formula  system  method  remark  result
decomposition of surface-bound MoI4 to surface-bound MoI3 and I on Mo(110) with 10.7 coadsorbed O atoms per nm²  cell cross-section 1.12 nm^2  harmonic transition-state theory on optB88-vdW//rev-vdW-DF2  the same calculation in rev-vdW-DF2 missed its lab check on clean surfaces' barriers; the layer has a lower arrangement that the search missed; the saddle has no imaginary mode on a rigid slab; the layer rearranges into a higher form than its reference, and a lower one may exist; may be too fast, as any rise to the separated fragments isn't counted  log10 γ (reaction probability per gas-phase collision with the surface, no blocking by the layer, 300 °C) 0.0
reaction Ru(cymene)(tmm)* → Ru(cymene)* + tmm* on Ru(0001) precovered with 7.5 O per nm²  1.59 nm² cell, cymene: p-cymene, tmm: trimethylenemethane  harmonic transition-state theory on r²SCAN+rVV10//rev-vdW-DF2  the same calculation in rev-vdW-DF2 missed its lab check on clean surfaces' barriers; any barrier to entering the layer is left out; only an estimate, as no saddle converged; may be too fast, as any rise to the separated fragments isn't counted  log10 γ (reaction probability per gas-phase collision with the surface, no blocking by the layer, 300 °C) 0.0
reaction Ni(acac)2* → Ni(acac)* + acac* on Al/Ni-terminated NiAl(110) precovered with 21.9 Ni per nm²  1.64 nm² cell, acac: acetylacetonate  harmonic transition-state theory on optB88-vdW//rev-vdW-DF2  the same calculation in rev-vdW-DF2 missed its lab check on clean surfaces' barriers; only an estimate, as no saddle converged; may be too fast, as any rise to the separated fragments isn't counted  log10 of the probability of reaction per surface impingement from the gas at 300 °C 0.0
the reaction AlH3(N(CH3)3)* → AlH2(N(CH3)3)* + H* on Al-terminated θ-CuAl2(001) precovered with 2.2 hfac per nm²  1.83 nm² cell, hfac: hexafluoroacetylacetonate  harmonic transition-state theory on RPBE//rev-vdW-DF2  the layer has a lower arrangement that the search missed; counts from the reactant's rearranged layer; the top may be too high, as its layer is in a higher form than the reactant's; the search may have missed a lower arrangement of the layer; may be too fast, as any rise to the separated fragments isn't counted  log10 γ (reaction probability per gas-phase collision with the surface, no blocking by the layer, 300 °C) -5.8